- wolfram (W) in Im3̄m: DFT (PBE) net moment 0.00 μB/atom
- BaPdAl in P4/nmm: r²SCAN+rVV10 theoretical band gap 0.00 eV
- InSnF₃ in P1̄, (0 1 0) slab, against: Si: r²SCAN+rVV10 semilocal ionisation energy 5.50 eV, semilocal electron affinity 3.38 eV
- RhZn in Pm3̄m, (1 1 0) slab: r2SCAN meta-GGA surface energy 1.89 J/m2